Computed values

Within HSE06-D3(BJ)//r²SCAN+rVV10, the reaction Hf(PEt3)* + 4 F* → Hf vacancy + HfF4(PEt3)(g) at a top Hf atom (originally bonded to 6 F; already out on the surface, 6.3 Å from its lattice site) on F-covered monoclinic HfO2(-111), 18.3 F atoms/nm² (restructured surface, 1.31 nm² supercell) (remark: not checked against measurements; the surface has many rebuilt forms, and lower ones may exist; the surface is metastable, as it has a lower form) is found to have a desorption energy of the etch product of 3.50 eV.